1. wurtzite BeO, Nb_Be defect: HSE06 nearest-neighbor Nb-O distance (charge state +3) 1.83 Å, Nb displacement from the ideal lattice site, charge state +3 0.21 Å, nearest-neighbor Nb-O distance (charge state +2) 1.84 Å, Nb displacement from the ideal lattice site, charge state +2 0.26 Å, nearest-neighbor Nb-O distance (charge state +1) 1.95 Å, Nb displacement from the ideal lattice site, charge state +1 0.24 Å
2. cubic La2O3, Nb_La defect, on the 24d site with 6 O neighbours at a mean 2.45 Å: DD-RSH-CAM nearest-neighbor Nb-O distance (charge state -1) 1.96 Å, Nb displacement from the ideal lattice site, charge state -1 0.81 Å, nearest-neighbor Nb-O distance (charge state -2) 1.96 Å, Nb displacement from the ideal lattice site, charge state -2 0.81 Å